DFT results

formula	symmetry	case	theory	remark	result
CuAu-ordered Ga0.5Al0.5As	P-4m2	interstitial Zn atom (Zn_i), an ordered alloy	r²SCAN	the spin is unsure; a lower state may be missing	unpaired electron count at charge +2 0.0; unpaired electron count at charge +1 1; unpaired electron count at charge 0 0.0; local magnetic moment on the Zn atom in charge state +1, within its PAW sphere 0.16 Bohr magnetons
HF2⁻-mediated Si–O bond scission in the SiO2 model cluster Si(OH)3-OSi(OH)3 in water	-	2 further explicit waters, etchant at 1 mol/L, associative path	ωB97M-V/SMD//B3LYP-D4	this method missed its lab check	gas-phase electronic energy term in the Gibbs free energy barrier ΔG‡ at 25 °C 63.1 kJ/mol; continuum solvation contribution to the Gibbs energy of activation at 25 °C -25.6 kJ/mol; ΔZPE‡ at 25 °C 2.8 kJ/mol; thermal enthalpy contribution to the Gibbs free energy of activation at 25 °C -2.4 kJ/mol; −TΔ‡S (25 °C) 4.7 kJ/mol
gaseous Mo(dmae)⁻	-	quintet, rearranged, anion of: (2-dimethylaminoethoxo)molybdenum	ωB97X-D3(BJ)	a ground state's spin is unsure	Mo–O interatomic distance 1.979 angstrom; Mo–N interatomic distance 4.617 angstrom
Pt (platinum)	Fm-3m	Ca_Pt at the unstable stacking fault along the 1/6[11-2] slip path on (111)	r²SCAN	-	QTAIM charge of Ca in the site adjacent to the fault plane 1.31 e; dNN(Ca), site closest to fault plane 2.81 angstrom; QTAIM charge of Ca at a site remote from the fault 1.29 e; shortest bond length of Ca in the bulk-like region away from the fault 2.808 angstrom; ΔV_rel at a site remote from the fault plane 5.3 Å³
decomposition of surface-bound CH3CHCH2 to surface-bound CH3CHCH and hydrogen adatom on Mo(321)	-	-	RPBE//rev-vdW-DF2	-	activation energy (Ea) relative to the adsorbed reactant state 0.76 eV; ETS relative to the gas-phase reactant -0.09 eV
AlN (0001) face with adsorbed fluorine (F/top-layer Al atomic ratio = 0.75)	-	surface Al atom (bonded to 3 N and F; 1.9 Å below the adsorbate-free surface's top heavy atom; one of 2 alike) beside reacted SiCl4 (split into Cl3Si (on F) and Cl (on Al)), coverage 1.00 per nm²	r²SCAN ΔSCF on r²SCAN+rVV10 geometries	its lab check passed, but had no case like this; the slab has an unscreened polarization field; the slab's own field lowers the top's lines by roughly 0.55 eV against the substrate's; other products may be lower	XPS chemical shift of Al 2p3/2 from the substrate component 0.77 eV; initial-state contribution to the Al 2p3/2 core-level shift relative to the substrate peak 0.54 eV
gaseous FeI2(CO)3⁺	-	doublet, rearranged, cation of: tricarbonyldiiodoiron	ωB97X-D3(BJ)	a ground state's spin is unsure; lacks the spin-orbit correction	zero-point vibrational energy (ZPVE) 0.692 eV
the gas-phase reaction Sb(NEtMe)3 + NH3 → Sb(NH2)(NEtMe)2 + HNEtMe	-	-	r²SCAN-D4//PBE0-D3(BJ)	not checked against measurements	enthalpy of reaction at 298 K 3.0 kJ/mol